First-principles data

compound, symmetry, system, method, result
Sr2Bi2O2S3, C2/m, "P_O center, 1 out of 6", hybrid DFT (HSE06), a 13.19 Å; b 3.981 Å; c lattice constant 10.34 Å; average distance from the dopant site to its nearest neighbor 2.497 Å; relative variation of the volume per atom 6.708 %
LaCu2F6 (010) surface, C2/m, 8.1 Å slab, DFT (PBEsol), largest local magnetic moment (spin contribution) 0.523 μB
Sc4O, Pm-3m, "V_Sc^0 center (12-fold site), calculated in a cell of 35 atoms", DFT (r2SCAN), DOS near E_F (about ±0.4 eV) 1.298 states/eV per atom
PdGeS, Pca2_1, "S_Pd^0 center, relative to the pure elements, supercell of 24 atoms", DFT (r2SCAN), formation energy 1.30 eV